Q: What does an optimally tuned hybrid (PBE-based, with a spin-orbit correction) give for ZnSe2 (space group P-421m)?
A: The calculated excess of the least direct gap over the band gap, by the optimally tuned hybrid is 0.44 eV.

Q: What does an optimally tuned hybrid (PBE-based, with a spin-orbit correction) give for Ca2BiVO6 (space group Cmc21)?
A: The calculated excess of the least direct gap over the band gap, by the optimally tuned hybrid is 0.03 eV.